Computed values

Cd2ZnSe2Te [Imm2, #44]; Stillinger-Weber (force field); shear modulus (Hill average) 27.57 GPa; Young's modulus (Hill average) 70.81 GPa; highest zone-centre vibration of the computed cell 301.4 cm⁻¹; Poisson's ratio (Hill average) 0.284; longitudinal speed of sound in a polycrystal 4.002 km/s; transverse speed of sound in a polycrystal 2.197 km/s
PdAuBi8 [C222, #21]; MACE-MPA-0 (machine-learned potential); shear modulus (Hill average) 8.81 GPa; Young's modulus (Hill average) 25.07 GPa; highest zone-centre vibration of the computed cell 104.8 cm⁻¹; Poisson's ratio (Hill average) 0.423; longitudinal speed of sound in a polycrystal 2.437 km/s; transverse speed of sound in a polycrystal 0.892 km/s
zinc-blende AlP [F-43m]; PBEsol; shear modulus (Hill average) 45.51 GPa; Young's modulus (Hill average) 116.2 GPa; elastic constant C11 127.8 GPa; elastic constant C12 66.33 GPa; elastic constant C44 59.19 GPa; Poisson's ratio (Hill average) 0.277
HgGeO3 [R-3c, #167]; MACE-MPA-0 (machine-learned potential); shear modulus (Hill average) 77.16 GPa; Young's modulus (Hill average) 200.5 GPa; elastic constant C11 302.2 GPa; elastic constant C12 131.3 GPa; elastic constant C13 90.22 GPa; elastic constant C33 278.1 GPa
PdCoGeSi [Pm]; MACE-MPA-0 (machine-learned potential); shear modulus (Hill average) 61.07 GPa; Young's modulus (Hill average) 161.8 GPa; highest zone-centre vibration of the computed cell 345.6 cm⁻¹
Ti2W2CN [Imm2, #44]; PET-OMAD-S (machine-learned potential); shear modulus (Hill average) 94.56 GPa; Young's modulus (Hill average) 248.1 GPa; highest zone-centre vibration of the computed cell 718.0 cm⁻¹; Poisson's ratio (Hill average) 0.312; longitudinal speed of sound in a polycrystal 5.575 km/s; transverse speed of sound in a polycrystal 2.916 km/s
MnFeCoNi2 [Pm, #6], m/n superlattice, m = 1, n = 1; MACE-MPA-0 (machine-learned potential); shear modulus (Hill average) 82.13 GPa; Young's modulus (Hill average) 207.8 GPa; Poisson's ratio (Hill average) 0.265; longitudinal speed of sound in a polycrystal 5.550 km/s; transverse speed of sound in a polycrystal 3.137 km/s; elastic Debye temperature 461.2 K
Yb2RbTlS2Se2 [R3m, #160], m/n superlattice, m = 1, n = 1; MACE-MPA-0 (machine-learned potential); shear modulus (Hill average) 7.12 GPa; Young's modulus (Hill average) 19.81 GPa; elastic constant C11 40.34 GPa; elastic constant C12 29.87 GPa; elastic constant C13 22.48 GPa; elastic constant C33 42.17 GPa